| Crystal | Space group | Case | Theory | Remark | Result |
|---|---|---|---|---|---|
| cubic Sc2O3 | Ia-3 | Ge on Sc's site, on the 8a site with 6 O neighbours at a mean 2.12 Å | r2SCAN with HSE06 band edges | this method missed its lab check on levels | ZPL for capture of a valence-band hole (initial charge state -1) 3.67 eV; dFC (hole capture, initial charge state -1) 1.38 eV; average vibrational quantum for hole capture by a center of charge -1 52 meV; lower-bound estimate of the Huang–Rhys parameter S for hole trapping in charge state -1 26.5; classical hole capture barrier (q = -1) 0.94 eV; luminescence band width at room temperature for capture of a hole by the defect with charge -1 0.72 eV |
| short-circuited Pt/PbTiO₃/Pt heterostructure (tetragonal P4mm film, all layers (001)-oriented) | - | 17 cation planes thick, ending in TiO2, fcc Pt strained to fit the film, abrupt single-domain model, with Hf in place of all the outermost cations at its top interface | TASK on r2SCAN+rVV10 geometries | not checked against measurements; such voltages were far off in lab checks, mostly with the wrong sign | built-in bias Vbi (TE minus BE electron barrier, D = 0) 0.33 V |
| SiClOC(CH3)(CHC(CH3)(O)) adsorbed on Sc/Si-terminated ScSi(010) (axes c < a < b) | - | - | r2SCAN+rVV10//rev-vdW-DF2 | the same calculation in rev-vdW-DF2 missed its lab check; the program warned about an electronic state | E_f vs. CH₄(g), H₂O(g), SiH₄(g), HCl(g) and H₂(g) 1.33 eV |
| HfF4(100) | - | reaction Hf* + 4 F* + NH3(g) → Hf vacancy + HfF4(NH3)(g) at a top Hf atom (originally bonded to 6 F), 1.52 nm² cell | RPBE//r2SCAN+rVV10 | not checked against measurements | energy change of the overall reaction per etched atom 0.07 eV |
| gas-phase YI₂(OH) fragmentation yielding YI₂ and OH | - | - | ωB97M-V//ωB97X-D3(BJ) | not checked against measurements | bond dissociation energy at 0 K 5.67 eV |
| 4H-SiC | P6₃mc, hexagonal | pair made of O in an interstitial position and a S dopant on a C site (Oᵢ–S(C)), 4H polytype, charge 0, Cs symmetry, local vibrational mode: the 2nd highest of 2, in a phonon gap | DFT-r2SCAN | the structure may be metastable in r2SCAN | mode kinetic energy fraction on the defect O 0.27; normalised kinetic energy distribution (KED) weight of the C atom contributing more to the mode out of 2 nearby 0.11; fraction of the mode's kinetic energy on a nearby C atom (smaller contribution of 2 such atoms) 0.10; kinetic energy fraction of the mode localized on a Si neighbor at 1.73 Å from the defect O 0.05; kinetic energy fraction of the mode localized on a Si neighbor at 1.74 Å from the defect O 0.05; kinetic energy fraction of the mode localized on a Si neighbor at 1.76 Å from the defect O 0.03 |
| Mo(110) with 5.4 Cl per nm² on its terrace | - | etch step *MoCl2 + *Cl → MoCl3(g) (the Mo is an adatom, and takes Cl from the terrace), 1.12 nm² cell | RPBE//r2SCAN+rVV10 | not checked against measurements; a structure isn't fully relaxed | forward activation energy 0.71 eV; activation energy of the reverse reaction, measured from the adsorbed products 0.23 eV |
| cleavage of bromine from surface-bound TaBr₂, with TaBr and Br both staying adsorbed, on Al₃Ta(110) terminated by aluminum | - | - | r2SCAN+rVV10//rev-vdW-DF2 | this method puts whole depositions too far uphill | energy of reaction with all species adsorbed separately 0.39 eV |